DFT results

Formula  Case  Functional  Remark  Solution energy (taking up rock-salt BaO and giving off monoclinic HfO2) [eV per Ba]  Change on doping in the vacuum-level step (face near the dopants minus far face) [eV]
unsupported 6-cation-layer HfO2 (101) slab cleaved from the tetragonal P42/nmc phase  orientation given for a 3.6 × 3.6 × 5.2 Å bulk cell, uncapped, barium doping in the outermost cation plane, 1 Ba in place of Hf with 1 oxygen vacancy per 45 Å² cell  PBEsol on r²SCAN+rVV10 geometries  not checked against measurements; the doped film is only metastable  -1.997  -1.25